{"formula": "(11-20)-oriented rhombohedral Sr2AuN surface", "sg": "R3m, #160", "case": "7.6 Å slab", "xc": "vdW-DF3-opt2", "EA [eV]": 2.30}
{"formula": "Cs5CuSb2", "sg": "R-3m", "case": "(11-20) surface, 15.9 Å film", "xc": "HSE03", "EA [eV]": 1.65}
{"formula": "(010)-oriented orthorhombic CuGeNO surface", "sg": "Pmc2_1, #26", "case": "13.5 Å slab", "xc": "r2SCAN", "EA [eV]": 4.76}
{"formula": "(001)-oriented monoclinic RbFeS2 surface", "sg": "C2/c, #15", "case": "4.8 Å slab", "xc": "PBEsol", "EA [eV]": 4.38}
{"formula": "CsNaCd2Sb2", "sg": "P-3m1", "case": "(11-20) surface, 9.7 Å film", "xc": "r²SCAN+D3(BJ)-ATM", "EA [eV]": 2.69}
{"formula": "(100)-oriented orthorhombic Ca2PtO4 surface", "sg": "Pbam, #55", "case": "11.4 Å slab", "xc": "vdW-DF-C09", "EA [eV]": 3.37}
{"formula": "(001)-oriented orthorhombic SrMgSn surface", "sg": "Pnma, #62", "case": "13.1 Å slab", "xc": "HSE06", "EA [eV]": 2.07}
{"formula": "monoclinic ordered W0.5Mo0.5O3", "sg": "Pm, #6", "case": "2D sheet, 1-layer", "xc": "SG4", "remark": "doubtful", "EA [eV]": 6.80}
{"formula": "(001)-oriented tetragonal Ag4TeO5 surface", "sg": "I4/m, #87", "case": "5.9 Å slab", "xc": "r²SCAN+SOC", "EA [eV]": 5.04}
{"formula": "La2NiPtO6", "sg": "P21/c", "case": "(010) surface, 11.3 Å film", "xc": "HSE12s", "EA [eV]": 4.89}
{"formula": "(11-20)-oriented rhombohedral YScCSe surface", "sg": "R3m, #160", "case": "5.4 Å slab", "xc": "r²SCAN+rVV10", "EA [eV]": 2.84}
{"formula": "WTiO4", "sg": "P21", "case": "(001) surface, 15.2 Å film", "xc": "r2SCAN", "EA [eV]": 5.87}
{"formula": "(010)-oriented orthorhombic ScIn2N3 surface", "sg": "Immm, #71", "case": "7.0 Å slab", "xc": "HSEsol", "EA [eV]": 3.12}
{"formula": "(10-10)-oriented trigonal TiMn2O6 surface", "sg": "P-31m, #162", "case": "16.5 Å slab", "xc": "r2SCAN", "remark": "not the ground state", "EA [eV]": 5.40}
{"formula": "(010)-oriented triclinic Pb2CdS2Se surface", "sg": "P1, #1", "case": "4.2 Å slab", "xc": "r2SCAN", "EA [eV]": 3.31}
{"formula": "(100)-oriented monoclinic Ga3PAs2 surface", "sg": "C2, #5", "case": "5.9 Å slab", "xc": "PBEsol", "EA [eV]": 4.92}
{"formula": "(001)-oriented tetragonal Y5InSe4 surface", "sg": "I4/m, #87", "case": "8.7 Å slab", "xc": "HSE06", "remark": "doubtful", "EA [eV]": 2.91}
{"formula": "InSbSe3", "case": "2D sheet", "xc": "r2SCAN", "EA [eV]": 4.74}
{"formula": "triclinic ReSeTe", "sg": "P-1, #2", "case": "2D sheet, N = 2 layers", "xc": "rev-vdW-DF2", "EA [eV]": 3.94}
{"formula": "(010)-oriented monoclinic YScN2 surface", "sg": "C2/m, #12", "case": "14.9 Å slab", "xc": "HSE03", "EA [eV]": 2.50}
{"formula": "(010)-oriented monoclinic Pb3SnSe2Te2 surface", "sg": "Cm, #8", "case": "11.0 Å slab", "xc": "HISS", "EA [eV]": 3.88}
{"formula": "(010)-oriented monoclinic Ga2Ge2O7 surface", "sg": "P2_1/c, #14", "case": "14.6 Å slab", "xc": "vdW-DF3-opt1", "EA [eV]": 5.97}
{"formula": "half-Heusler ScNiSb", "sg": "F-43m", "case": "(110) surface, 8.5 Å film", "xc": "PBEsol", "EA [eV]": 3.80}
{"formula": "monoclinic ordered In0.25Ga0.75Se", "sg": "Cm, #8", "case": "2D sheet, N = 2 layers", "xc": "SCAN+rVV10", "remark": "doubtful", "EA [eV]": 4.22}